cubic double perovskite TaScBa2O6, ordered P4/mmm structure with 100% unlike-atom pairs by DFT-PBEsol -> V/N 13.8 A^3/atom